Computed values

crystal, system, theory, remark, ΔE_ads before reaction (negative if bound) [eV], ΔE_rxn from the separated reactants to the separated products [eV], "reaction energy ΔE, separated reactants → adsorbed products (before desorption) [eV]"
Cl-terminated Si(001)-(2×1) under −1.5% biaxial strain, "reaction GeH4(g) + Cl* → H* + GeH3Cl(g) (exchange with a surface group; the two bonds swap partners) at a surface Si atom, 2.29 nm² cell", ωB97M-V//r²SCAN+rVV10, not checked against measurements, -0.16, 0.23, 0.18